orthorhombic In2Ag5 (Cccm) was studied in DFT-r2SCAN, where its ΔH_f equals -0.03 eV atom⁻¹.
CaNi2Al (P4/mmm) was studied in DFT-HSE06, where its ΔH_f equals -0.24 eV atom⁻¹.
tetragonal VAs (I4_1md) was studied in DFT-r2SCAN (remark: doubtful: two programs disagree under PBEsol), where its optical extinction coefficient at a wavelength of 589 nm equals 2.593.
Within DFT-r2SCAN, orthorhombic NiSb2O6 (Cmmm) is found to have a ΔH_f of -1.51 eV atom⁻¹.
Within DFT-r2SCAN, orthorhombic Cu3ScO6 (Cmmm) is found to have a computed band gap of 0.00 eV.
Within DFT (LDA), MnPd2Sn (Fm-3m) is found to have a magnetization M of 0.98 Bohr magnetons per atom. As measured, MnPd2Sn (Fm-3m) has a saturation moment per atom of 1.06 μB (L21, spontaneous magnetisation at 4.2 or 5 K).
Within DFT-PBEsol, ScSeCl (Pmmn) is found to have a computed band gap of 1.31 eV.
Within DFT (LDA), AgInSe2 (R-3m) (+1.2% shear strain between [0001] and [11-20]) is found to have an electronic density of states near the Fermi level (within about 0.2 eV) of 0.322 states/eV per atom and an average Fermi velocity of 4.006 10⁵ m/s.
Within SevenNet-l3i5 (machine-learned potential), tetragonal PdRhP (P4/nmm) is found to have a bulk modulus K of 188 GPa.
Within MACE-MPA-0 (machine-learned potential), tetragonal TiFe4Si3 (P4/mmm) ((001) in-plane biaxial strain of +1%) is found to have an atomic volume of 11.0 Å³ per atom.
tetragonal GaInLa2 (P4/mmm) was studied in TM (remark: doubtful: it includes the strain energy of another functional's geometry), where its ΔH_f equals -0.58 eV atom⁻¹.
Within DFT-r2SCAN, tetragonal Ir5ZrHf4 (P4/mmm) (in the unit cell of Hf4ZrCo5) is found to have a ⟨d_NN⟩ of 2.727 Å and an average first-shell bond length around the Ir site of 2.850 Å.